Calculated properties

At the r²SCAN level, an O atom (bonded to 1 In and 3 Zn; 3.87 Å from the defect) at interstitial H (charge -1; as a hydroxyl; nearest metals Zn at 2.5 Å, In at 2.5 Å, Zn at 2.5 Å, In at 2.9 Å and Zn at 3.1 Å) in amorphous In-Zn oxide (In:Zn = 2:1) (remark: such values missed their lab check; a learned potential made the glass; it may ionize in a larger cell; metals trap two of the electrons, and in HSE06 such forms are almost never as stable as charge +1) shows a nuclear quadrupole coupling constant C_Q of ¹⁷O of 1.98 MHz and an EFG asymmetry parameter η of 0.49.
According to HSE06 on r²SCAN geometries, an O atom (bonded to 2 Ga and 1 Zn at 1.86 to 2.01 Å) in amorphous Ga-Zn oxide (Ga:Zn = 1:1) (defect-free, quenched sample 3) (remark: such values missed their lab check; a learned potential made the glass) has a nuclear quadrupole coupling constant C_Q of ¹⁷O of -5.12 MHz.
At the LAK on r²SCAN geometries level, an O atom (bonded to 3 Ga; 2.58 Å from the defect) at an O vacancy holding two H (charge 0; as two H on metals; the missing O was bonded to 3 Ga; nearest metals Ga at 1.6 Å, Ga at 2.0 Å, Ga at 2.1 Å, Ga at 3.0 Å and Ga at 3.6 Å) in amorphous form of Ga2O3 (remark: such values missed their lab check; a learned potential made the glass) shows a nuclear quadrupole coupling constant C_Q of ¹⁷O of 4.91 MHz.
At the LAK on r²SCAN geometries level, an O atom (of a hydroxyl; neighbours Ga at 1.86 Å (which has 4 O), Ga at 1.88 Å (5 O); H at 0.994 Å; 0.99 Å from the defect) at interstitial H (charge +1; as a hydroxyl; nearest metals Ga at 2.5 Å, Ga at 2.6 Å, Ga at 2.8 Å, Ga at 2.9 Å and In at 3.1 Å) in amorphous ternary oxide containing indium and gallium in a mole ratio of 1 to 2 (remark: such values missed their lab check; a learned potential made the glass; includes a lasting rearrangement of the glass) shows a nuclear quadrupole coupling constant C_Q of ¹⁷O of 6.25 MHz and an EFG asymmetry parameter η of 0.73.
According to r²SCAN, an O atom (bonded to 4 Zn; 2.84 Å from the defect) at an O vacancy holding one H (charge +1; as H on metal; the missing O was bonded to 4 Zn; nearest metals Zn at 1.9 Å, Zn at 2.0 Å, Zn at 2.0 Å, Zn at 2.6 Å and In at 3.0 Å) in amorphous In-Zn oxide (In:Zn = 1:5) (remark: such values missed their lab check; a learned potential made the glass) has a nuclear quadrupole coupling constant C_Q of ¹⁷O of 4.07 MHz and an EFG asymmetry parameter η of 0.38.
According to HSE06 on r²SCAN geometries, an O atom (bonded to 1 In and 2 Ga; to 2 In and 2 Ga without the defect; 2.00 Å from the defect) at interstitial H (charge +1; as a hydroxyl; nearest metals In at 2.5 Å, Ga at 2.6 Å, In at 2.6 Å, Ga at 2.8 Å and In at 2.8 Å) in amorphous In-Ga oxide (In:Ga = 2:1) (remark: such values missed their lab check; a learned potential made the glass) has a nuclear quadrupole coupling constant C_Q of ¹⁷O of 3.47 MHz.
At the HSE06 on r²SCAN geometries level, an O atom (bonded to 3 Ga; 2.80 Å from the defect) at an O vacancy holding two H (charge +2; as one H on metal and a hydroxyl; the missing O was bonded to 3 Ga; nearest metals Ga at 1.8 Å, Ga at 2.0 Å, Ga at 2.2 Å, Ga at 3.1 Å and Zn at 3.6 Å) in amorphous ternary oxide containing gallium and zinc in a mole ratio of 5 to 1 (remark: such values missed their lab check; a learned potential made the glass) shows a nuclear quadrupole coupling constant C_Q of ¹⁷O of 5.67 MHz.
According to HSE06 on r²SCAN geometries, an O atom (bonded to 3 In; to 4 In without the defect; 2.84 Å from the defect) at an O vacancy with one H 3.9 Å away (charge +1; as H on metal; the missing O was bonded to 1 In and 3 Zn; the metals nearest to the vacant site are Zn at 2.0 Å, Zn at 2.1 Å, Zn at 2.4 Å, In at 2.5 Å and In at 3.0 Å) in amorphous 3:1:1 indium-gallium-zinc oxide (remark: such values missed their lab check; a learned potential made the glass) has a nuclear quadrupole coupling constant C_Q of ¹⁷O of 4.89 MHz.
At the r²SCAN level, an O atom (neighbours In at 2.12 Å (which has 5 O), In at 2.13 Å (5 O), In at 2.16 Å (4 O); 2.64 Å from the defect) at interstitial H (charge -1; as H on metal; nearest metals In at 1.9 Å, In at 2.0 Å, In at 2.8 Å, In at 3.0 Å and In at 3.3 Å) in amorphous form of In2O3 (remark: such values missed their lab check; a learned potential made the glass; usually not the lowest form at this charge) shows a nuclear quadrupole coupling constant C_Q of ¹⁷O of 4.39 MHz and an EFG asymmetry parameter η of 0.79.
At the LAK on r²SCAN geometries level, an O atom (bonded to 1 In, 2 Ga and 1 Zn; 3.41 Å from the defect) at an O vacancy (charge 0; the missing O was bonded to 1 In, 1 Ga and 2 Zn; nearest metals Ga at 1.3 Å, Zn at 1.8 Å, Zn at 1.9 Å, In at 2.4 Å and In at 3.3 Å) in amorphous 2:3:1 indium-gallium-zinc oxide (remark: such values missed their lab check; a learned potential made the glass; the sign means little, as η is near 1) shows a nuclear quadrupole coupling constant C_Q of ¹⁷O of -2.76 MHz.
According to r²SCAN, an O atom (bonded to 3 In and 1 Ga; 3.92 Å from the defect) at an O vacancy with one H 4.1 Å away (charge -1; as H on metal; the missing O was bonded to 3 In and 1 Ga; the metals nearest to the vacant site are In at 1.6 Å, In at 1.7 Å, In at 2.5 Å, In at 3.3 Å and In at 3.4 Å) in amorphous 4:1:1 indium-gallium-zinc oxide (remark: such values missed their lab check; a learned potential made the glass; it may ionize in a larger cell; metals trap two of the electrons, and in HSE06 such forms are almost never as stable as charge +1) has a nuclear quadrupole coupling constant C_Q of ¹⁷O of 3.84 MHz and an EFG asymmetry parameter η of 0.41.
At the LAK on r²SCAN geometries level, an O atom (bonded to 4 Zn; 3.02 Å from the defect) at interstitial H (charge -1; as H on metal; nearest metals Ga at 1.6 Å, Zn at 1.7 Å, Zn at 2.8 Å, Ga at 3.1 Å and Zn at 3.4 Å) in amorphous ternary oxide containing gallium and zinc in a mole ratio of 1 to 2 (remark: such values missed their lab check; a learned potential made the glass; usually not the lowest form at this charge; includes a lasting rearrangement of the glass; the sign means little, as η is near 1) shows a nuclear quadrupole coupling constant C_Q of ¹⁷O of -1.78 MHz.
At the HSE06 on r²SCAN geometries level, an O atom (bonded to 3 Ga at 1.83 to 1.91 Å) (the higher in coupling of 2 such) in amorphous In-Ga oxide (In:Ga = 1:5) (defect-free, quenched sample 7) (remark: such values missed their lab check; a learned potential made the glass) shows a nuclear quadrupole coupling constant C_Q of ¹⁷O of 5.39 MHz.
According to HSE06 on r²SCAN geometries, an O atom (bonded to 1 In, 1 Ga and 2 Zn; 3.15 Å from the defect) at an O vacancy (charge 0; the missing O was bonded to 2 In, 1 Ga and 1 Zn; nearest metals Zn at 1.5 Å, Ga at 1.7 Å, In at 2.2 Å, In at 2.7 Å and In at 3.2 Å) in amorphous 3:2:1 indium-gallium-zinc oxide (remark: such values missed their lab check; a learned potential made the glass; the sign means little, as η is near 1) has a nuclear quadrupole coupling constant C_Q of ¹⁷O of -1.44 MHz.
According to r²SCAN, an O atom (bonded to 1 In and 3 Zn; 2.88 Å from the defect) at an O vacancy (charge +2; the missing O was bonded to 1 Ga and 3 Zn; nearest metals Ga at 2.0 Å, Zn at 2.1 Å, Zn at 2.7 Å, Zn at 2.8 Å and Ga at 3.4 Å) in amorphous 1:3:6 indium-gallium-zinc oxide (remark: such values missed their lab check; a learned potential made the glass) has a nuclear quadrupole coupling constant C_Q of ¹⁷O of -1.23 MHz and an EFG asymmetry parameter η of 0.73.
According to HSE06 on r²SCAN geometries, an O atom (bonded to 2 In and 1 Ga; 3.90 Å from the defect) at interstitial H (charge -1; as H on metal; nearest metals In at 1.8 Å, Ga at 2.2 Å, Zn at 2.6 Å, Zn at 2.7 Å and Ga at 2.9 Å) in amorphous In-Ga-Zn oxide (In:Ga:Zn = 5:1:6) (remark: such values missed their lab check; a learned potential made the glass; usually not the lowest form at this charge) has a nuclear quadrupole coupling constant C_Q of ¹⁷O of 5.31 MHz.
At the HSE06 on r²SCAN geometries level, an O atom (bonded to 3 In and 1 Ga; 3.41 Å from the defect) at an O vacancy holding two H (charge +2; as one H on metal and a hydroxyl; the missing O was bonded to 2 In and 2 Ga; nearest metals Ga at 2.0 Å, In at 2.3 Å, Ga at 2.3 Å, In at 3.0 Å and In at 3.3 Å) in amorphous In-Ga oxide (In:Ga = 1:1) (remark: such values missed their lab check; a learned potential made the glass) shows a nuclear quadrupole coupling constant C_Q of ¹⁷O of 2.25 MHz.
According to LAK on r²SCAN geometries, an O atom (bonded to 2 In and 2 Zn; 2.83 Å from the defect) (the lower in coupling of 2 such) at an O vacancy holding one H (charge -1; as H on metal; the missing O was bonded to 1 In and 3 Zn; nearest metals Zn at 1.9 Å, Zn at 2.1 Å, In at 2.3 Å, Zn at 2.4 Å and Zn at 2.8 Å) in amorphous ternary oxide containing indium and zinc in a mole ratio of 1 to 2 (remark: such values missed their lab check; a learned potential made the glass; it may ionize in a larger cell; metals trap two of the electrons, and in HSE06 such forms are almost never as stable as charge +1) has a nuclear quadrupole coupling constant C_Q of ¹⁷O of -1.51 MHz.
According to r²SCAN, an O atom (bonded to 3 In; 1.97 Å from the defect) at interstitial H (charge +1; as a hydroxyl; nearest metals In at 2.4 Å, In at 2.6 Å, In at 2.6 Å, In at 2.8 Å and In at 2.9 Å) in amorphous In-Ga oxide (In:Ga = 3:1) (remark: such values missed their lab check; a learned potential made the glass) has a nuclear quadrupole coupling constant C_Q of ¹⁷O of 5.32 MHz and an EFG asymmetry parameter η of 0.35.
According to LAK on r²SCAN geometries, an O atom (bonded to 1 In, 1 Ga and 2 Zn; 3.34 Å from the defect) at an O vacancy with two H 3.6 and 3.9 Å away (charge +2; as one H on metal and a hydroxyl; the missing O was bonded to 1 In and 3 Zn; the metals nearest to the vacant site are Zn at 1.7 Å, Zn at 2.2 Å, Zn at 2.2 Å, In at 2.5 Å and Zn at 3.0 Å) in amorphous 2:1:3 indium-gallium-zinc oxide (remark: such values missed their lab check; a learned potential made the glass) has a nuclear quadrupole coupling constant C_Q of ¹⁷O of 3.91 MHz.
At the LAK on r²SCAN geometries level, an O atom (bonded to 2 Ga and 2 Zn; 3.35 Å from the defect) at interstitial H (charge -1; as H on metal; nearest metals Ga at 1.6 Å, Zn at 1.8 Å, Ga at 3.0 Å, Ga at 3.1 Å and Ga at 3.2 Å) in amorphous ternary oxide containing gallium and zinc in a mole ratio of 2 to 1 (remark: such values missed their lab check; a learned potential made the glass; usually not the lowest form at this charge; includes a lasting rearrangement of the glass) shows a nuclear quadrupole coupling constant C_Q of ¹⁷O of -2.75 MHz.
According to HSE06 on r²SCAN geometries, an O atom (bonded to 2 In and 2 Zn; 3.99 Å from the defect) at an O vacancy (charge +2; the missing O was bonded to 3 In and 1 Zn; nearest metals Zn at 2.1 Å, In at 2.4 Å, In at 2.5 Å, In at 2.6 Å and In at 3.1 Å) in amorphous ternary oxide containing indium and zinc in a mole ratio of 5 to 1 (remark: such values missed their lab check; a learned potential made the glass) has a nuclear quadrupole coupling constant C_Q of ¹⁷O of 1.47 MHz.
According to HSE06 on r²SCAN geometries, an O atom (bonded to 2 Ga and 1 Zn at 1.81 to 1.92 Å) in amorphous 1:1:2 indium-gallium-zinc oxide (defect-free, melt-quenched sample 8) (remark: such values missed their lab check; a learned potential made the glass) has a nuclear quadrupole coupling constant C_Q of ¹⁷O of 3.72 MHz.
According to r²SCAN, an O atom (bonded to 1 In and 3 Zn; 3.36 Å from the defect) at an O vacancy (charge 0; the missing O was bonded to 4 Zn; nearest metals Zn at 1.2 Å, Zn at 1.5 Å, Zn at 2.6 Å, Zn at 3.0 Å and Zn at 3.0 Å) in amorphous ternary oxide containing indium and zinc in a mole ratio of 1 to 3 (remark: such values missed their lab check; a learned potential made the glass; it may ionize in a larger cell; includes a lasting rearrangement of the glass) has a nuclear quadrupole coupling constant C_Q of ¹⁷O of -3.38 MHz and an EFG asymmetry parameter η of 0.46.
According to r²SCAN, an O atom (bonded to 1 Ga and 2 Zn; 3.16 Å from the defect) at an O vacancy holding one H (charge +1; as H on metal; the missing O was bonded to 2 In and 1 Zn; nearest metals In at 2.0 Å, Zn at 2.1 Å, In at 2.1 Å, Zn at 2.9 Å and Ga at 3.6 Å) in amorphous In-Ga-Zn oxide (In:Ga:Zn = 2:1:2) (remark: such values missed their lab check; a learned potential made the glass) has a nuclear quadrupole coupling constant C_Q of ¹⁷O of 4.23 MHz and an EFG asymmetry parameter η of 0.40.
At the HSE06 on r²SCAN geometries level, an O atom (bonded to 2 In, 1 Ga and 1 Zn; 2.89 Å from the defect) at an O vacancy with one H 2.8 Å away (charge -1; as H on metal; the missing O was bonded to 2 Ga and 2 Zn; the metals nearest to the vacant site are Ga at 1.5 Å, Ga at 1.6 Å, Zn at 2.5 Å, Zn at 2.8 Å and Ga at 3.6 Å) in a-InGaZnO4 at a low density of 5.24 g/cm³ (remark: such values missed their lab check; a learned potential made the glass; metals trap two of the electrons, and in HSE06 such forms are almost never as stable as charge +1) shows a nuclear quadrupole coupling constant C_Q of ¹⁷O of -2.12 MHz.
According to HSE06 on r²SCAN geometries, an O atom (bonded to 4 Zn; 2.90 Å from the defect) at an O vacancy holding two H (charge 0; as two H on metals; the missing O was bonded to 1 Ga and 3 Zn; nearest metals Ga at 1.8 Å, Zn at 2.0 Å, Zn at 2.7 Å, Zn at 2.8 Å and Zn at 3.1 Å) in amorphous Ga-Zn oxide (Ga:Zn = 1:5) (remark: such values missed their lab check; a learned potential made the glass) has a nuclear quadrupole coupling constant C_Q of ¹⁷O of 3.01 MHz.
According to r²SCAN, an O atom (bonded to 2 In and 1 Ga at 1.80 to 2.13 Å) in amorphous In-Ga-Zn oxide (In:Ga:Zn = 1:3:2) (defect-free, quenched sample 6) (remark: such values missed their lab check; a learned potential made the glass) has a nuclear quadrupole coupling constant C_Q of ¹⁷O of 4.12 MHz and an EFG asymmetry parameter η of 0.54.
According to HSE06 on r²SCAN geometries, an O atom (bonded to 2 In, 1 Ga and 1 Zn; 3.30 Å from the defect) at an O vacancy with one H 3.3 Å away (charge -1; as H on metal; the missing O was bonded to 3 In and 1 Zn; the metals nearest to the vacant site are In at 1.7 Å, In at 2.1 Å, In at 2.5 Å, In at 2.7 Å and Zn at 3.7 Å) in amorphous In-Ga-Zn oxide (In:Ga:Zn = 3:1:2) (remark: such values missed their lab check; a learned potential made the glass; it may ionize in a larger cell; metals trap two of the electrons, and in HSE06 such forms are almost never as stable as charge +1) has a nuclear quadrupole coupling constant C_Q of ¹⁷O of 3.25 MHz.
According to HSE06 on r²SCAN geometries, an O atom (bonded to 3 In and 1 Zn at 2.17 to 2.25 Å) in amorphous In-Ga-Zn oxide (In:Ga:Zn = 10:1:1) (defect-free, quenched sample 5) (remark: such values missed their lab check; a learned potential made the glass) has a nuclear quadrupole coupling constant C_Q of ¹⁷O of 4.00 MHz.
At the r²SCAN level, an O atom (bonded to 1 In, 1 Ga and 2 Zn; 3.74 Å from the defect) at an O vacancy (charge 0; the missing O was bonded to 1 In and 2 Zn; nearest metals Zn at 1.6 Å, In at 1.6 Å, Zn at 1.9 Å, Ga at 3.4 Å and Ga at 3.6 Å) in amorphous 1:2:1 indium-gallium-zinc oxide (remark: such values missed their lab check; a learned potential made the glass) shows a nuclear quadrupole coupling constant C_Q of ¹⁷O of 1.01 MHz and an EFG asymmetry parameter η of 0.45.
At the HSE06 on r²SCAN geometries level, an O atom (bonded to 2 In and 2 Zn; 3.12 Å from the defect) at an O vacancy holding one H (charge -1; as H on metal; the missing O was bonded to 1 In and 2 Zn; nearest metals Zn at 1.7 Å, In at 1.9 Å, Zn at 2.0 Å, Zn at 3.1 Å and Zn at 3.4 Å) in amorphous In-Zn oxide (In:Zn = 1:1) (remark: such values missed their lab check; a learned potential made the glass; it may ionize in a larger cell; metals trap two of the electrons, and in HSE06 such forms are almost never as stable as charge +1) shows a nuclear quadrupole coupling constant C_Q of ¹⁷O of 2.68 MHz.